{"compound": "C2H5* + O* -> CH3CH* + OH* on Ru (10-11)", "method": "harmonic transition-state theory on RPBE//rev-vdW-DF2", "log10 of the forward rate constant in s⁻¹ (200 °C, per site at unit coverages)": 1.0, "log10 of the forward rate constant in s⁻¹ (300 °C, per site at unit coverages)": 3.2, "log10 of the forward rate constant in s⁻¹ (400 °C, per site at unit coverages)": 4.7, "log10 of the backward rate constant in s⁻¹ (300 °C, per site at unit coverages)": 3.5}